Compound	Case	Functional	Remark	Initial-state Zr 3d binding-energy shift caused by the defect (one atom 2.4 Å from the defect's centre) [eV]	Initial-state O 1s binding-energy shift caused by the defect (one atom 2.5 Å from the defect's centre) [eV]	Initial-state Zr 3d binding-energy shift caused by the defect (one atom 2.5 Å from the defect's centre) [eV]	Initial-state O 1s binding-energy shift caused by the defect (one atom 2.6 Å from the defect's centre) [eV]	Initial-state O 1s binding-energy shift caused by the defect (one atom 2.9 Å from the defect's centre) [eV]	Initial-state O 1s binding-energy shift caused by the defect (one atom 3.0 Å from the defect's centre, the lower in value of 2 sorts there) [eV]
amorphous ZrO₂/amorphous Al₂O₃ heterostructure	O vacancy (charge 0; 3.1 Å into the amorphous ZrO2 from the interface; nearest its centre are Zr at 2.4 Å, O at 2.5 Å and Zr at 2.5 Å) in a stack	PBEsol on HSE06 geometries	atoms' shifts narrowly missed their lab check; one small model of the interface; includes a wider rearrangement of the stack	0.14	0.15	-0.74	-0.11	0.36	-0.16